| crystal | symmetry | system | theory | remark | hole effective mass (harmonic mean over directions) [m₀] |
|---|---|---|---|---|---|
| AlGa₂InO₆ | R3, no. 146 | -0.5% biaxial strain in the (0001) plane | GGA-PBE | doubtful | 1.500 |
| PbSnBr₄ | P2/m, no. 10 | +5.4% shear strain between [010] and [001] | LDA | doubtful | 0.901 |
| HfGeO₄ | I4₁/a, no. 88 | at 20 GPa | LAK | doubtful | 3.735 |
| SnGeS3Se | P1 | +3% biaxial strain in the (001) plane | GGA-PBEsol | doubtful | 0.551 |
| GaAl₃Cu₄O₈ | P-3m1, no. 164 | - | BLYP+U | doubtful | 3.238 |
| ZrSc₂PbO₆ | R32, no. 155 | at 4 GPa | GGA-PBEsol | - | 2.564 |
| TiSiC₂ | P3m1, no. 156 | - | PW91 | - | 0.977 |
| HfZr₂SiO₈ | Cmmm, no. 65 | - | r²SCAN | - | 2.289 |